Calculated properties

compound; system; theory; remark; energy of the conduction valley at 0.21 of the way from Γ to Z relative to the band edge (undoped host) [eV]; change on doping in the energy of the conduction valley at 0.21 of the way from Γ to Z relative to the band edge [eV]; energy of the conduction valley at R relative to the band edge (undoped host) [eV]; change on doping in the energy of the conduction valley at R relative to the band edge [eV]
InAlP₂ (P-4m2) with 3.12% O substitution for P (6.8×10²⁰ cm⁻³); neutral dopants arranged periodically in an ordered alloy, fixed undoped r2SCAN cell, without spin-orbit interaction; TASK on r2SCAN geometries; not checked against measurements; 0.113; -0.027; 0.117; 0.038
Si-substituted InAlP₂ (P-4m2, 3.12% of Al atoms replaced, dopant density 3.4×10²⁰ cm⁻³); neutral dopants arranged periodically in an ordered alloy, fixed undoped r2SCAN cell, without spin-orbit interaction; r2SCAN; not checked against measurements; 0.133; -0.036; 0.264; 0.001
zinc-doped InAlP₂ (P-4m2) with [Zn_In] = 1.4×10²¹ cm⁻³ (12.5% of that sublattice); neutral dopants arranged periodically in an ordered alloy, fixed undoped r2SCAN cell, without spin-orbit interaction; HSE06 on r2SCAN geometries; not checked against measurements; 0.136; -0.021; 0.327; -0.014